{"compound": "the reaction N2H4* → 2 NH2* on Mo(110) precovered with 1.8 CH2CHCHCH2 per nm²", "system": "1.12 nm² cell", "method": "rev-vdW-DF2", "remark": "this method missed its lab check on clean surfaces' barriers; the layer has a lower arrangement that the search missed; any barrier to entering the layer is left out", "transition-state energy relative to the gas-phase reactant [eV]": -1.13}